| crystal | case | method | remark | quadrupole coupling C_Q of ¹⁷O [MHz] | field-gradient asymmetry η |
|---|---|---|---|---|---|
| amorphous InGaZnO4 | O atom (bonded to 2 In and 1 Ga; 2.85 Å from the defect) at interstitial H (charge -1; as H on metal; nearest metals In at 1.9 Å, In at 2.2 Å, Ga at 2.6 Å, Ga at 2.6 Å and Zn at 2.8 Å) | r²SCAN | such values missed their lab check; a learned potential made the glass; usually not the lowest form at this charge | 5.00 | 0.18 |